DFT results

rock-salt AlN co-doped with 8.33 at.% Mg and 8.33 at.% Zr (cation basis), fully relaxed Al40Mg4Zr4N48 supercell, one special quasi-random structure by GGA-PBEsol (remark: not checked against measurements) -> lattice constant a 4.132 Å
amorphous indium gallium oxide with an atomic In:Ga ratio of 1:2, In atom (bonded to 6 O; 3.93 Å from the defect) at an O vacancy (charge 0; the missing O was bonded to 1 In and 2 Ga; nearest metals Ga at 1.6 Å, Ga at 1.7 Å, In at 2.2 Å, In at 3.3 Å and Ga at 3.5 Å) by r²SCAN (remark: such values missed their lab check, which had only other elements; a learned potential made the glass) -> quadrupole coupling C_Q of ¹¹⁵In -181 MHz, field-gradient asymmetry η 0.86